Computed values

BaCa (space group Fd-3m), at the lattice parameters of BaSr by DFT (PBEsol) -> DOS near E_F (about ±0.2 eV) 1.496 states/eV per atom, Drude ħω_p (rms average over x, y and z) 1.769 eV, direction-averaged ρλ 44.88 10⁻¹⁶ Ω m²
AlB2 (space group P6/mmm), -0.5% uniaxial strain along [0001] by hybrid DFT (HSE06) -> DOS near E_F (about ±0.2 eV) 0.106 states/eV per atom, E_strained − E_unstrained 0.341 meV atom⁻¹, uniaxial stress (+ tensile, − compressive) -2.416 GPa
Sc2CuSi2 (space group P4/mbm) by WC -> DOS near E_F (about ±0.2 eV) 0.557 states/eV per atom
Sr2Ru4Si2AsP (space group Amm2), -1% uniaxial strain along [010] by AM05 -> DOS near E_F (about ±0.2 eV) 0.472 states/eV per atom, E_strained − E_unstrained 1.425 meV atom⁻¹, uniaxial stress (+ tensile, − compressive) -2.583 GPa
La2PtGa3 (space group Imm2) by hybrid DFT (HSE06) -> DOS near E_F (about ±0.2 eV) 0.554 states/eV per atom
PdPt2Sb2 (space group R-3m), +2% strain along the [1-100] axis, no transverse cell relaxation by DFT (r2SCAN) -> DOS near E_F (about ±0.2 eV) 0.362 states/eV per atom, E_strained − E_unstrained 4.184 meV atom⁻¹, uniaxial stress (+ tensile, − compressive) 3.266 GPa
ScRhPt2 (space group P4/mmm), +2% strain along the [100] axis, no transverse cell relaxation by revTPSS -> DOS near E_F (about ±0.2 eV) 0.831 states/eV per atom, average electron speed at the Fermi level 4.246 10⁵ m/s, E_strained − E_unstrained 5.560 meV atom⁻¹, uniaxial stress (+ tensile, − compressive) 6.291 GPa
TiAu3In2 (space group P4/mmm) by TM -> DOS near E_F (about ±0.2 eV) 0.410 states/eV per atom, spin polarisation in the vicinity of the Fermi level 16.37 %, largest atomic spin magnetic moment 0.655 μB
Zr2InN (space group R-3m) by DFT (r2SCAN) -> DOS near E_F (about ±0.2 eV) 0.433 states/eV per atom, average electron speed at the Fermi level 4.006 10⁵ m/s
LaY2NO2 (space group P-3m1), on the lattice of LaSc2NO2 by DFT (PBEsol) (remark: doubtful: the average over energy may be far from the value at the Fermi level itself, and can even change the other way) -> DOS near E_F (about ±0.2 eV) 0.226 states/eV per atom
V6CuAu (space group Pm-3) by DFT (LDA) (remark: doubtful) -> DOS near E_F (about ±0.2 eV) 1.722 states/eV per atom
NbSi (space group Cmcm) by sX-LDA -> DOS near E_F (about ±0.2 eV) 0.471 states/eV per atom, average electron speed at the Fermi level 5.886 10⁵ m/s
Hf2Ge (space group I4/mcm) by vdW-DF-C09 -> DOS near E_F (about ±0.2 eV) 0.411 states/eV per atom
Ru4CN2O (space group P2/m) by DFT (PBEsol) -> DOS near E_F (about ±0.2 eV) 0.889 states/eV per atom
MgScCu2 (space group Fm-3m), under biaxial strain of +1% in the (111) plane by WC -> DOS near E_F (about ±0.2 eV) 0.705 states/eV per atom, average electron speed at the Fermi level 4.831 10⁵ m/s
TiCuIn (space group P63/mmc) by LDA (VWN) -> DOS near E_F (about ±0.2 eV) 0.904 states/eV per atom
SrInN (space group P4/nmm) by DFT (r2SCAN) -> DOS near E_F (about ±0.2 eV) 0.162 states/eV per atom
Pt2S2SeTe (space group Pm), [010]–[100] shear strain: +2.25% by rVV10 -> DOS near E_F (about ±0.2 eV) 0.244 states/eV per atom, E_strained − E_unstrained 1.037 meV atom⁻¹, shearing stress (τ) 0.691 GPa
ZrRuAl (space group Cmcm) by vdW-DF2 -> DOS near E_F (about ±0.2 eV) 0.598 states/eV per atom
LaTi2Si2C (space group P4/mmm), at the lattice parameters of LaV2Si2C by DFT (LDA) -> DOS near E_F (about ±0.2 eV) 0.401 states/eV per atom
MnP-type PtGe (space group Pnma), -1.5% biaxial strain in the (100) plane by vdW-DF2 -> DOS near E_F (about ±0.2 eV) 0.338 states/eV per atom, E_strained − E_unstrained 2.547 meV atom⁻¹, mean in-plane stress (negative in compression) -1.601 GPa
CuMgPtSb (space group F-43m) by r2SCAN+SOC -> DOS near E_F (about ±0.2 eV) 0.230 states/eV per atom, average electron speed at the Fermi level 5.825 10⁵ m/s
Pd2AgAs (space group Fm-3m) by hybrid DFT (HSE06) -> DOS near E_F (about ±0.2 eV) 0.311 states/eV per atom, average electron speed at the Fermi level 8.711 10⁵ m/s
Si2CGe (space group Pmn21), +2.4% strain along the [010] axis, no transverse cell relaxation by rev-vdW-DF2 -> DOS near E_F (about ±0.2 eV) 0.172 states/eV per atom